First-principles data

Q: What does HSE06+D3(BJ) give for an iodine-for-tellurium substitution (site 3 of 4) in monoclinic InGa5Te4S2 (space group Cm) (doped with 25% iodine)?
A: The calculated largest eigenvalue gap in the neighborhood of the Fermi level is 0.894 eV and the calculated occupied-unoccupied gap is 0.000 eV.

Task: estimate the r2SCAN+SOC result for a selenium-for-phosphorus substitution (site 4 of 6) in triclinic In7P6Sb (space group P1) (1/12 substitution).
Answer: calculated largest eigenvalue gap in the neighborhood of the Fermi level 0.284 eV and calculated occupied-unoccupied gap 0.000 eV

Q: What does HSE06 give for a lead-for-titanium substitution in monoclinic Ti2VO5 (titanium vanadium oxide) (space group C2/c) (1/8 substitution)?
A: The calculated largest eigenvalue gap in the neighborhood of the Fermi level is 0.791 eV, the calculated occupied-unoccupied gap is 0.791 eV, the total spin magnetic moment of the cell is 10 μB and the highest spin moment of any atom is 2.082 μB.

Q: What does HSE06 give for orthorhombic Pb5SnS3Se3 (space group Pmm2)?
A: The calculated largest eigenvalue gap in the neighborhood of the Fermi level is 0.446 eV and the calculated occupied-unoccupied gap is 0.446 eV.

Q: What does HSE06 give for a cerium-for-lanthanum substitution (4-fold site) in orthorhombic La3NbO7 (lanthanum niobium oxide) (space group Cmcm) (1/12 substitution)?
A: The calculated largest eigenvalue gap in the neighborhood of the Fermi level is 2.551 eV, the calculated occupied-unoccupied gap is 1.605 eV and the highest spin moment of any atom is 0.974 μB.
In the lab, undoped La3NbO7 (phase not stated) shows a band gap of 3.9 eV (powder).

Q: What does SCAN give for NaSeAsS (space group Cc)?
A: The calculated largest eigenvalue gap in the neighborhood of the Fermi level is 1.241 eV and the calculated occupied-unoccupied gap is 1.241 eV.

Q: What does HSE12s give for monoclinic CaAl2O4 (calcium aluminum oxide) (space group P21/m)?
A: The calculated largest eigenvalue gap in the neighborhood of the Fermi level is 7.267 eV and the calculated occupied-unoccupied gap is 7.267 eV.

Q: What does r2SCAN+rVV10 give for trigonal Mg4Zn4S5Se3 (space group P3m1)?
A: The calculated largest eigenvalue gap in the neighborhood of the Fermi level is 2.232 eV and the calculated occupied-unoccupied gap is 2.232 eV.

Q: What does DD-RSH-CAM give for Mg2SeTe (space group Cm)?
A: The calculated largest eigenvalue gap in the neighborhood of the Fermi level is 3.572 eV and the calculated occupied-unoccupied gap is 3.572 eV.

Task: estimate the HSE06 result for orthorhombic Si2GeSn (space group I212121).
Answer: calculated largest eigenvalue gap in the neighborhood of the Fermi level 0.828 eV and calculated occupied-unoccupied gap 0.828 eV

Q: What does r2SCAN give for an indium-for-scandium substitution in spinel Sc2ZnO4 (1/8 substitution)?
A: The calculated largest eigenvalue gap in the neighborhood of the Fermi level is 3.676 eV and the calculated occupied-unoccupied gap is 3.676 eV.

Q: What does r2SCAN give for orthorhombic Rb2GeAs2 (space group Ibam)?
A: The calculated largest eigenvalue gap in the neighborhood of the Fermi level is 1.187 eV and the calculated occupied-unoccupied gap is 1.187 eV.

Q: What does HSE06 give for a neutral missing osmium atom in rhombohedral Li4OsH6 (lithium osmium hydride) (space group R-3c) (44-atom host supercell)?
A: The calculated largest eigenvalue gap in the neighborhood of the Fermi level is 2.378 eV, the total spin magnetic moment of the cell is 2 μB and the highest spin moment of any atom is 0.900 μB.

Task: estimate the HSE06 result for a neutral native nickel interstitial in tetragonal Fr2KNiF6 (francium potassium nickel fluoride) (space group I4/mmm) (30-atom host supercell) (remark: doubtful).
Answer: calculated largest eigenvalue gap in the neighborhood of the Fermi level 1.593 eV

Q: What does r2SCAN give for Ti substituting for Cr in a sheet of CrI3 (1 in 8)?
A: The calculated largest eigenvalue gap in the neighborhood of the Fermi level is 0.782 eV and the calculated occupied-unoccupied gap is 0.656 eV.

Task: estimate the HSE06 result for triclinic BiGaSe3 (bismuth gallium selenide) (space group P-1).
Answer: calculated largest eigenvalue gap in the neighborhood of the Fermi level 0.992 eV and calculated occupied-unoccupied gap 0.992 eV

Task: estimate the r2SCAN result for orthorhombic Se (space group P212121).
Answer: calculated largest eigenvalue gap in the neighborhood of the Fermi level 1.662 eV and calculated occupied-unoccupied gap 1.662 eV
In experiments on Se (P3121), the band gap is 1.8 eV (0 K).

Q: What does GW (G0W0@r2SCAN) give for a neutral Br vacancy (site 3 of 3) in Sr4BiBr5 (space group C2/m) (30-atom cell)?
A: The calculated largest eigenvalue gap in the neighborhood of the Fermi level is 1.383 eV and the calculated occupied-unoccupied gap is 1.383 eV.

Task: estimate the r2SCAN+D3(BJ) result for a bromine-for-chlorine substitution in trigonal Y2H2ClI3 (space group P3m1) (1/4 substitution).
Answer: calculated largest eigenvalue gap in the neighborhood of the Fermi level 3.412 eV and calculated occupied-unoccupied gap 3.412 eV

Q: What does DD-r2SCANH give for an antimony-for-selenium substitution (site 1 of 2) in triclinic MgGaAlSe2Te2 (space group P1) (1/10 substitution)?
A: The calculated largest eigenvalue gap in the neighborhood of the Fermi level is 1.766 eV, the calculated occupied-unoccupied gap is 1.766 eV, the total spin magnetic moment of the cell is 1 μB and the highest spin moment of any atom is 0.359 μB.

Task: estimate the HSE06 result for a neutral missing barium atom in monoclinic BaTeI (space group C2/m) (30-atom host supercell).
Answer: calculated largest eigenvalue gap in the neighborhood of the Fermi level 1.931 eV and calculated occupied-unoccupied gap 1.931 eV

Q: What does DD-PBE0 give for tetragonal WO3 (tungsten oxide) (space group P-421m)?
A: The calculated largest eigenvalue gap in the neighborhood of the Fermi level is 2.792 eV and the calculated occupied-unoccupied gap is 2.792 eV.
When WO3 (P21/c) is measured, the band gap is 2.7 eV.

Q: What does SCAN0 give for LuBiO3 (space group R3c)?
A: The calculated largest eigenvalue gap in the neighborhood of the Fermi level is 5.303 eV and the calculated occupied-unoccupied gap is 5.303 eV.

Task: estimate the r2SCAN result for a rhodium-for-magnesium substitution in γ-Mg2SiO4 (1/8 substitution) (remark: doubtful).
Answer: calculated largest eigenvalue gap in the neighborhood of the Fermi level 0.804 eV
Experimentally, undoped Mg2SiO4 (forsterite, Pnma) has a band gap of 7.8 eV.

Task: estimate the r2SCAN result for CuHg2AlS4 (space group I-4).
Answer: calculated largest eigenvalue gap in the neighborhood of the Fermi level 0.498 eV and calculated occupied-unoccupied gap 0.498 eV

Task: estimate the vdW-DF3-opt2 result for a neutral native lanthanum interstitial in tetragonal LaZr2NbO8 (lanthanum zirconium niobium oxide) (space group I-4) (24-atom host supercell).
Answer: calculated largest eigenvalue gap in the neighborhood of the Fermi level 1.990 eV and calculated occupied-unoccupied gap 0.000 eV

Task: estimate the HSE06 result for a selenium-for-fluorine substitution in hexagonal BaZnCO3F2 (space group P63/m) (1/12 substitution).
Answer: calculated largest eigenvalue gap in the neighborhood of the Fermi level 3.757 eV, calculated occupied-unoccupied gap 1.084 eV, total spin magnetic moment of the cell 1 μB and highest spin moment of any atom 0.525 μB

Task: estimate the vdW-DF-C09 result for an iridium-for-zinc substitution (site 2 of 3) in monoclinic Zn3Mo2O9 (zinc molybdenum oxide) (space group P21/m) (1/6 substitution) (remark: doubtful).
Answer: calculated largest eigenvalue gap in the neighborhood of the Fermi level 0.922 eV

Q: What does rMS-RPBEl give for a two-dimensional (2D) nanosheet of Li2HfCl6 (lithium hafnium chloride)?
A: The calculated largest eigenvalue gap in the neighborhood of the Fermi level is 4.638 eV and the calculated occupied-unoccupied gap is 4.638 eV.

Q: What does HISS give for a neutral missing sulfur atom (site 4 of 4) in triclinic Cd5HgS4Te2 (space group P1) (24-atom host supercell)?
A: The calculated largest eigenvalue gap in the neighborhood of the Fermi level is 1.774 eV and the calculated occupied-unoccupied gap is 1.774 eV.

Q: What does HSE06 give for a chlorine-for-selenium substitution (next to 1 Cr, 3 Na and 2 Sc) in monoclinic Na2ScCrSe4 (sodium scandium chromium selenide) (space group P2/m) (1/16 substitution) (remark: doubtful)?
A: The calculated largest eigenvalue gap in the neighborhood of the Fermi level is 1.268 eV.

Q: What does GW (G0W0@r2SCAN) give for monoclinic Ba2SrPbSe4 (barium strontium lead selenide) (space group P2/m)?
A: The calculated largest eigenvalue gap in the neighborhood of the Fermi level is 3.228 eV and the calculated occupied-unoccupied gap is 3.228 eV.